{"compound": "ZnCN2", "space_group": "I-42d", "method": "HSE", "Nv*K* for holes (HSE06)": 7.3, "mh* in the lightest direction (HSE06) [m0]": 1.04, "largest principal hole effective mass (HSE06) [m0]": 4.50, "smallest HSE06 direct gap between the top two valence bands near the band edge [eV]": 0.05, "assured hole Fermi surface complexity factor (HSE06)": 6.9, "assured HSE06 hole DOS effective mass [m0]": 7.04}
{"compound": "cubic Nb3Ge(110)/tetragonal AlInAs2(100) [zincblende (110)] stack", "method": "r2SCAN+rVV10 with HSE06 band edges", "remark": "this method failed a lab check: a barrier's change between two metals on one substrate", "n-type Schottky barrier height [eV]": 0.811, "p-type Schottky barrier height [eV]": 0.587}
{"compound": "cubic perovskite BaNbO3", "space_group": "Pm-3m", "system": "(210) slab", "method": "r²SCAN", "E_vac − EF [eV]": 2.13}
{"compound": "P6222 NbSi2(0001) on Pm-3m BaSnO3(100)", "method": "r2SCAN+rVV10", "minimum distance across the interface d_min [Å]": 1.65, "interfacial dipole energy [eV]": 0.471}
{"compound": "cubic SiGe(110) with a TiO2(112) [I41/amd] overlayer", "method": "r2SCAN+rVV10", "work per unit area to separate the interface into two free surfaces [J m⁻²]": 1.21, "minimum distance across the interface d_min [Å]": 1.65, "interfacial dipole energy [eV]": 0.278}
{"compound": "orthorhombic KCuO2(010)/trigonal Nd2O2S(0001) junction", "method": "r2SCAN+rVV10 with HSE06 band edges", "remark": "4f levels left out", "valence band discontinuity ΔEv (positive if higher in KCuO2) [eV]": 0.615, "conduction band discontinuity ΔEc (positive if higher in KCuO2) [eV]": -0.334}
{"compound": "Sn(100)–V-terminated 211 MAX-structured V2AlC(0001) interface", "method": "r2SCAN+rVV10", "reversible work per unit area to separate the interface into two free surfaces [J m⁻²]": 3.48, "work of adhesion (lesser of the work of separation and twice the metal surface energy) [J m⁻²]": 1.19, "contact angle (CA) [°]": 0, "interface spacing [Å]": 2.24}
{"compound": "cubic BaS(100) with a hexagonal BeO(11-20) overlayer", "method": "r2SCAN+rVV10", "work per unit area to separate the interface into two free surfaces [J m⁻²]": 0.586, "minimum distance across the interface d_min [Å]": 2.34, "interfacial dipole energy [eV]": 1.06}